ordered Mg0.2Cd0.8Se (R3m, no. 160), +2.4% biaxial strain in (0001), no Poisson relaxation; DFT-PBEsol; energy relative to the unstrained structure 11.12 meV per atom; avg. in-plane stress (+ = tension) 2.549 GPa
GaAgGeSe4 (I-4, no. 82), under uniaxial strain of +2.4% in the [100] direction, other dimensions fixed; PET-OMat-S (machine-learned potential); energy relative to the unstrained structure 1.993 meV per atom; axial stress under uniaxial loading (tensile positive) 0.968 GPa
barium metaniobate (C2/m, no. 12), under uniaxial strain of -2.4% in the [001] direction, other dimensions fixed; optB88-vdW; energy relative to the unstrained structure 4.511 meV per atom; axial stress under uniaxial loading (tensile positive) -3.997 GPa
cubic AlNaCs2F6 (Fm-3m, no. 225), (001) in-plane biaxial strain of +1%; PET-OMat-S (machine-learned potential); energy relative to the unstrained structure 0.308 meV per atom; avg. in-plane stress (+ = tension) 0.294 GPa
Nb4N5 (I4/m), +1.6% biaxial strain in the (001) plane, other dimensions held; PET-MAD-S 1.6 (machine-learned potential); energy relative to the unstrained structure 10.23 meV per atom; avg. in-plane stress (+ = tension) 8.642 GPa
10H-silicon carbide (P3m1, no. 156), -0.5% uniaxial deformation along [0001]; SevenNet-l3i5 (machine-learned potential); energy relative to the unstrained structure 0.335 meV per atom; axial stress under uniaxial loading (tensile positive) -2.063 GPa
magnesium boron nitride (P4/mmm, no. 123), +3.6% shear deformation between [110] and [001]; DFT-r2SCAN; energy relative to the unstrained structure 1.269 meV per atom; shear stress τ 1.124 GPa
ordered Sc0.5In0.5N (P3m1, no. 156), under uniaxial strain of -4.5% in the [1-100] direction, other dimensions fixed; DFT (LDA); energy relative to the unstrained structure 21.73 meV per atom; axial stress under uniaxial loading (tensile positive) -10.78 GPa
BeHg4Se5 (I-4), +2% biaxial strain in the (001) plane, other dimensions held; DFT-r2SCAN; energy relative to the unstrained structure 7.222 meV per atom; avg. in-plane stress (+ = tension) 2.094 GPa
Pd5Co (P-62m, no. 189), (10-10) in-plane biaxial strain of +1.5%; PET-OMat-S (machine-learned potential); energy relative to the unstrained structure 4.677 meV per atom; avg. in-plane stress (+ = tension) 3.454 GPa
Ti4Zn (I4/mmm), -1.2% biaxial strain in the (100) plane; MACE-MPA-0 (machine-learned potential); energy relative to the unstrained structure 3.063 meV per atom; avg. in-plane stress (+ = tension) -2.484 GPa
PtPd2V (P4/mmm, no. 123), (100) in-plane biaxial strain of -1.6%; SevenNet-l3i5 (machine-learned potential); energy relative to the unstrained structure 5.819 meV per atom; avg. in-plane stress (+ = tension) -4.039 GPa